| compound | symmetry | system | functional | remark | result |
|---|---|---|---|---|---|
| tetragonal Gd$_{2}$NF$_{3}$ | P-4m2, #115 | - | harmonic phonons (r2SCAN, with PBEsol's Born charges) | - | lowest zone-centre optical mode frequency calculated with r2SCAN (negative if imaginary) 99 cm⁻¹; highest q = 0 phonon frequency from the analytic part of the r2SCAN dynamical matrix 552 cm⁻¹; softest cell-doubling zone-boundary phonon in r2SCAN (imaginary frequencies given as negative) 53 cm⁻¹; largest-magnitude imaginary frequency in the r2SCAN phonon spectrum (shown as negative, 0 if none) 0 cm⁻¹; max. phonon freq. (r2SCAN) 584 cm⁻¹; phonon DOS centroid (r2SCAN) 262 cm⁻¹ |
| orthorhombic SrCaGe | Pnma, #62 | - | r2SCAN+rVV10 | - | calculated electronic band gap 0.71 eV |
| monoclinic AlSi$_{3}$As | Cc, #9 | - | HSE06 | - | net spin moment 0.00 μB per atom |
| triclinic LiPHF$_{5}$ | P1, #1 | - | G0W0 from r2SCAN | - | calculated difference between the direct and fundamental G0W0 band gaps without excitonic effects 0.02 eV |
| Cs4W3Mo3O20 | C2 | - | r2SCAN | - | net spin moment 0.00 μB per atom |
| Rb2HfGe3O9 | P63/m | - | r2SCAN | - | low-frequency dielectric constant 9.5 |
| Na3AsSe4 | I-43m | - | r2SCAN+rVV10 | - | maximum Brillouin figure of merit n⁷p²/(ρv) 1350.4 10⁻⁹ m² s/kg; pressure coefficient of the mean refractive index 47.22 10⁻³ per GPa; max. AOFM for longitudinal acoustic waves 69.2 10⁻¹⁵ s³/kg |
| rhombohedral YAuO$_{2}$ | R-3m, #166 | - | r2SCAN | - | hole effective mass in the heaviest direction 5.10 m_0; energy separation between the highest and second-highest valence bands at the VBM k-point 0.59 eV; smallest vertical gap to the next band up among states near the conduction band edge 1.76 eV; closest approach in energy of the top valence band to the next lower band around the VBM 0.48 eV; abs(E$_{c}$↑ − E$_{c}$↓) 0.00 eV; splitting between the spin-up and spin-down valence band maxima 0.00 eV |
| trigonal Rb$_{3}$BrF$_{2}$ | P-3m1, #164 | - | r2SCAN | - | V/N 27.6 Å^3/atom |
| orthorhombic indium oxide iodide | Cmcm, #63 | - | HSE06 with spin-orbit coupling | - | calculated electronic band gap 1.86 eV |
| monoclinic Ga$_{2}$SnGeO$_{2}$(BO$_{3}$)$_{2}$ | P2$_{1}$/m, #11 | - | HSE06 | - | calculated minimum direct energy gap 4.22 eV |
| CaFe2O4-type BaHo$_{2}$O$_{4}$ | - | - | r2SCAN, Reuss's bound at 300 K | - | Reuss bulk modulus K$_{R}$ at 300 K (r2SCAN) 124.7 GPa |
| hexagonal Lu$_{3}$NiZn$_{3}$Ge$_{2}$ | P-62m, #189 | - | phonons alone in r2SCAN, at 300 K | - | electron MFP at 300 K from r²SCAN 6.5 nm |
| rhombohedral BiZnO$_{3}$ | R-3, #148 | NSP calculation | r2SCAN | - | D$_{calc}$ 7.76 g/cm³; energy of cohesion 3.71 eV/atom |
| hexagonal LuScS$_{2}$ | P6$_{3}$/mmc, #194 | - | r2SCAN | - | D$_{calc}$ 6.29 g/cm³; energy relative to competing phases 35 meV atom⁻¹; energy of cohesion 5.63 eV/atom; density of states at the Fermi level 0.20 per eV per atom |
| tetragonal tribasic sodium phosphate | I-42m, #121 | - | HSE06 | - | calculated minimum direct energy gap 5.96 eV |
| tetragonal FrLaO$_{2}$ | I-42d, #122 | - | HSE06 | - | low-frequency dielectric constant 11.2 |
| tetragonal chromium selenide bromide | I4$_{1}$md, #109 | - | r2SCAN+rVV10, averaged at 300 K | - | avg. m$_{h}$* 3.82 m_0 |
| tetragonal MgAl$_{2}$ | I4$_{1}$/amd, #141 | - | r2SCAN | - | formation enthalpy 0.02 eV/atom |
| hexagonal KZnSn | P6$_{3}$/mmc, #194 | - | r2SCAN+rVV10 | - | net spin moment 0.19 μB per atom |
| Li4(O2)F3 | P-6m2 | - | r2SCAN | - | V/N 8.3 Å^3/atom |
| SrCu2Al | R-3m | - | r2SCAN | - | photon-energy span of the hyperbolic band 0.16 eV; metric chroma (C*) 9; lightness index L* 83; colour coordinate a* -5; CIE 1976 colour parameter b* 8; lowest plasma energy ħω_p over all polarisations 2.80 eV |
| rhombohedral KLu(CO$_{3}$)$_{2}$ | R-3m, #166 | - | r2SCAN | - | formation enthalpy -2.28 eV/atom |
| AlSb2S4Cl | C2/m | - | r2SCAN+rVV10 | - | D$_{calc}$ 4.09 g/cm³; energy relative to competing phases 37 meV atom⁻¹; energy of cohesion 3.61 eV/atom |
| orthorhombic Au$_{2}$BrCl | Pmmn, #59 | - | r2SCAN+rVV10 | - | V/N 25.8 Å^3/atom |
| RbTlH2S2 | I4/m | - | HSE06 | - | calculated minimum direct energy gap 2.94 eV; D$_{calc}$ 4.36 g/cm³; energy relative to competing phases 31 meV atom⁻¹ |
| orthorhombic CsAsO$_{3}$ | Pma2, #28 | - | r2SCAN | - | D$_{calc}$ 4.06 g/cm³; energy relative to competing phases 46 meV atom⁻¹; energy of cohesion 4.04 eV/atom |
| orthorhombic Pd$_{5}$TlP$_{3}$ | Cmcm, #63 | - | r2SCAN | - | net spin moment 0.00 μB per atom |
| orthorhombic PdGeS | Pca2$_{1}$, #29 | - | r2SCAN | without LO-TO splitting | highest-frequency Γ mode without LO–TO splitting 353 cm⁻¹ |
| Sn2SeS | P21/m | - | rev-vdW-DF2 | - | formation enthalpy -0.50 eV/atom |
| orthorhombic ScNiSn | Pnma, #62 | - | PBEsol | - | D$_{calc}$ 7.01 g/cm³; density of states at the Fermi level 0.48 per eV per atom |
| Hf6FeBi2 | P-62m | - | r2SCAN | - | maximum local magnetic moment 1.69 μB; volume magnetization μ$_{0M}$ 0.08 T; unsigned degree of spin polarisation at E$_{F}$ 18 %; energy change from FM to the most stable non-FM ordering 8 meV per magnetic atom |